DFT results

1. SrPbZn2Cl8 in I-4, on the lattice of SrCaZn2Cl8: DFT (r2SCAN) strong-absorption onset (α = 10 μm⁻¹) 5.032 eV, reflectance at 589 nm 10.78 %, refractive index at a wavelength of 589 nm 1.978, imaginary part of the refractive index at 589 nm 0.000, refractive index at a wavelength of 193 nm 1.996, imaginary part of the refractive index at 193 nm 1.100
2. Mo2GaSi in P63/mmc: PET-OMAD-S (machine-learned potential) V/N 15.8 Å3/atom